DFT results

CoGaAl intermetallic (P4_2/mmc, No. 131) was studied in PBEsol, where its average volume per atom equals 14.5 A^3/atom.

Within r2SCAN+D3(BJ), In2GaTeSe2 (Cm, No. 8) is found to have an E_form of -0.57 eV/atom.